PET-OMAD-S (machine-learned potential) run on Rb2MgZnF6 [P4/mmm], +1.5% biaxial strain in the (001) plane, other dimensions held finished: strain-induced change in total energy = 3.144 meV atom⁻¹, average in-plane stress (σxx + σyy)/2 (tensile > 0) = 2.365 GPa
PET-OMAD-S (machine-learned potential) run on PtCu4Al2 [R3m, no. 160], -1.6% uniaxial deformation along [0001] finished: strain-induced change in total energy = 1.934 meV atom⁻¹, longitudinal stress in uniaxial tension (+) or compression (−) = -2.987 GPa
GFN1-xTB (tight binding) run on Ga5AlP6 [Cm, no. 8], -1% uniaxial deformation along [010] finished: strain-induced change in total energy = 0.714 meV atom⁻¹, longitudinal stress in uniaxial tension (+) or compression (−) = -1.045 GPa
GFN1-xTB (tight binding) run on TaW7 [P2/m], -1.5% uniaxial strain along [001] finished: strain-induced change in total energy = 4.225 meV atom⁻¹, longitudinal stress in uniaxial tension (+) or compression (−) = -5.686 GPa
GGA-PBEsol run on ordered Sn0.25Si0.25Ge0.5 [Pm, no. 6], -1% uniaxial deformation along [001] finished: strain-induced change in total energy = 0.992 meV atom⁻¹, longitudinal stress in uniaxial tension (+) or compression (−) = -1.232 GPa
PET-OMAD-S (machine-learned potential) run on In2Ga2As3Sb [Cm], -4.5% biaxial strain in the (001) plane finished: strain-induced change in total energy = 30.30 meV atom⁻¹, average in-plane stress (σxx + σyy)/2 (tensile > 0) = -4.140 GPa
GFN1-xTB (tight binding) run on ordered Sn0.5Ge0.5 [C2/m, no. 12], (001) in-plane biaxial strain of +2.25%, no out-of-plane cell relaxation finished: strain-induced change in total energy = 15.50 meV atom⁻¹, average in-plane stress (σxx + σyy)/2 (tensile > 0) = 5.173 GPa
LDA run on ordered Si0.125Ge0.875 [P3m1, no. 156], -4.5% uniaxial deformation along [0001] (remark: doubtful) finished: strain-induced change in total energy = 21.99 meV atom⁻¹
PET-OMat-S (machine-learned potential) run on Ta2AsP [Imm2], +4.5% shear strain between [010] and [100] finished: strain-induced change in total energy = 19.21 meV atom⁻¹, τ = 8.070 GPa
GGA-PBEsol run on ordered Ga0.5Al0.5Sb0.25As0.75 [Amm2, no. 38], ε = +1.5% along [010], all other strain components zero finished: strain-induced change in total energy = 2.052 meV atom⁻¹, longitudinal stress in uniaxial tension (+) or compression (−) = 1.785 GPa
MACE-MPA-0 (machine-learned potential) run on yttrium nickel borocarbide [I4/mmm, no. 139], biaxially strained by +3% in the (110) plane finished: strain-induced change in total energy = 20.67 meV atom⁻¹, average in-plane stress (σxx + σyy)/2 (tensile > 0) = 9.604 GPa
GFN1-xTB (tight binding) run on ordered Si0.5Ge0.5C7 [Imm2, no. 44], biaxially strained by -1.5% in the (001) plane finished: strain-induced change in total energy = 7.709 meV atom⁻¹, average in-plane stress (σxx + σyy)/2 (tensile > 0) = -11.84 GPa
MACE-MPA-0 (machine-learned potential) run on magnesium niobate [P-421m, no. 113], +2.25% uniaxial deformation along [110] finished: strain-induced change in total energy = 5.277 meV atom⁻¹, longitudinal stress in uniaxial tension (+) or compression (−) = 6.126 GPa
MEAM (force field) run on α-cobalt [P63/mmc, no. 194], biaxially strained by -1.2% in the (0001) plane finished: strain-induced change in total energy = 3.866 meV atom⁻¹, average in-plane stress (σxx + σyy)/2 (tensile > 0) = -4.786 GPa
PET-MAD-S 1.6 (machine-learned potential) run on ordered Cd0.5Mg0.5Te [P3m1, no. 156], biaxially strained by +1.6% in the (0001) plane finished: strain-induced change in total energy = 3.689 meV atom⁻¹, average in-plane stress (σxx + σyy)/2 (tensile > 0) = 1.049 GPa
LDA run on ordered SnS0.5Se0.25Te0.25 [Pm, no. 6], (001) in-plane biaxial strain of -1.5%, no out-of-plane cell relaxation finished: strain-induced change in total energy = 3.744 meV atom⁻¹, average in-plane stress (σxx + σyy)/2 (tensile > 0) = -1.606 GPa
PET-OMAD-S (machine-learned potential) run on HfNbS4, sheet, biaxial strain ε∥ = +2% finished: strain-induced change in total energy = 7.620 meV atom⁻¹, mean in-plane stress (σxx + σyy)/2 (negative in compression) = 1.708 N/m
PET-MAD-S 1.6 (machine-learned potential) run on ordered LiTa0.5Nb0.5O3 [R3, no. 146], -2.25% uniaxial deformation along [0001] finished: strain-induced change in total energy = 3.472 meV atom⁻¹, longitudinal stress in uniaxial tension (+) or compression (−) = -4.651 GPa
GGA-PBE run on fluorite magnesium fluoride, -2% uniaxial deformation along [110] finished: strain-induced change in total energy = 0.474 meV atom⁻¹, longitudinal stress in uniaxial tension (+) or compression (−) = -0.665 GPa
PET-OMAD-S (machine-learned potential) run on ordered In0.5Ga1.5O3 [R3, no. 146], biaxially strained by +2% in the (0001) plane finished: strain-induced change in total energy = 10.29 meV atom⁻¹, average in-plane stress (σxx + σyy)/2 (tensile > 0) = 7.711 GPa
MACE-MPA-0 (machine-learned potential) run on ordered CuIn0.5Ga0.5O2 [P-3m1, no. 164], +1% uniaxial deformation along [0001] finished: strain-induced change in total energy = 1.126 meV atom⁻¹, longitudinal stress in uniaxial tension (+) or compression (−) = 2.769 GPa
MACE-MPA-0 (machine-learned potential) run on ordered IrPdGe0.5Si0.5 [P3m1, no. 156], (10-10) in-plane biaxial strain of +1.5%, no out-of-plane cell relaxation finished: strain-induced change in total energy = 6.312 meV atom⁻¹, average in-plane stress (σxx + σyy)/2 (tensile > 0) = 4.292 GPa
rSCAN run on GaAl [R-3m], -2% biaxial strain in the (0001) plane (remark: doubtful: the k-mesh, or the interpolation on it, may be too coarse) finished: strain-induced change in total energy = 2.673 meV atom⁻¹, average in-plane stress (σxx + σyy)/2 (tensile > 0) = 1.083 GPa
PET-OMat-S (machine-learned potential) run on SrAu5 [P6/mmm], -1.5% uniaxial strain along [0001] finished: strain-induced change in total energy = 0.879 meV atom⁻¹, longitudinal stress in uniaxial tension (+) or compression (−) = -0.836 GPa